At the PET-OMAD-S (machine-learned potential) level, monoclinic Na2ZnPbSeS3 in Cm shows a formation energy of -0.6 eV per atom. According to MS-PBEl, tetragonal K2AlGaSe4 in I-4 has a formation energy of -1.1 eV per atom.